Computed values

DFT-r2SCAN gives CaZrC4 in P-1 a volume of 13 Å³/atom.